With r²SCAN ΔSCF on r²SCAN+rVV10 geometries, we obtain for an S atom (bonded to H and C, and to La of the surface) of intact adsorbed EtSH on hexagonal La2O3 with a bare (0001) surface (at a coverage of 0.83/nm²) (remark: not checked against measurements; at best metastable, as a reacted form is lower; a little less sure, as it converged slowly) a S 2p3/2 XPS chemical shift with respect to gaseous ethanethiol (S bonded to H and C) of -0.65 eV and a final-state (screening) part of the S 2p3/2 shift (relative to S bonded to H and C in gaseous EtSH) of -1.27 eV.

Calculations on an S atom (bonded to H and C, and to Hf of the surface; accepting an H bond from O) of intact adsorbed EtSH on hydroxylated monoclinic HfO2(001), with 7.6 bridging OH per nm² (coverage 0.95 per nm²) with PBEsol ΔSCF on r²SCAN+rVV10 geometries (remark: not checked against measurements) yield a S 2p3/2 XPS chemical shift with respect to gaseous ethanethiol (S bonded to H and C) of -0.25 eV.

Calculations on an S atom (in O2S; bonded to 2 O) of reacted SO2 (inserted into a surface Si-Si bond) on OH/H-terminated Si(100)-(2×1) (one of each per dimer, all OH on the same side of the dimer row) (at a coverage of 0.85/nm²) with HSE06 ΔSCF on r²SCAN+rVV10 geometries (remark: not checked against measurements; the surface is metastable, as it has a lower form; other products may be lower; less sure, as electrons probably drifted into a level that the hole pulls down) yield a XPS chemical shift of S 2p3/2 vs. S bonded to 2 O in SO2(g) of -5.46 eV.